Simulation summary

Formula; Space group; Method; Lowest Γ-point phonon frequency excluding acoustic modes (imaginary reported as negative) [cm^-1]
Hf2TaGe2; P4/mbm; SevenNet-0 (machine-learned potential); 58.45
BaLa4; I4/mmm; PET-OMat-S (machine-learned potential); 36.19
MgCd2STe2; Cm; DFT (PBEsol); 39.43
Ca2AgGa5; Cmcm; PET-MAD-S 1.6 (machine-learned potential); 47.65
TiPd2In; P63/mmc; DFT (PBEsol); 59.06
Ta2NbO6; P42/mnm; DFT (PBEsol); 40.01
InGaS2; P63mc; PET-OMAD-S+D3(BJ) (machine-learned potential); 25.35
Ti4Fe5Ga; P4/mmm; DFT (PBEsol); 74.37
ScZrNi2; Fm-3m; DFT (PBEsol); 72.66
FeCoPtNi; I-4m2; PET-OMat-S (machine-learned potential); 152.5
Pd5Au; Cmmm; DFT (PBEsol); 112.2
Ta3TiVC5; I4mm; DFT (PBEsol); 96.11
ordered SnS0.2Te0.8; R-3m; PET-MAD-S 1.6 (machine-learned potential); -49.89
Pd7Au3; C2/m; EAM (force field); 55.79
AgCu9; C2/m; PET-MAD-S 1.6 (machine-learned potential); 77.75
Sr6Pt2Au; P-31m; DFT (PBEsol); 48.18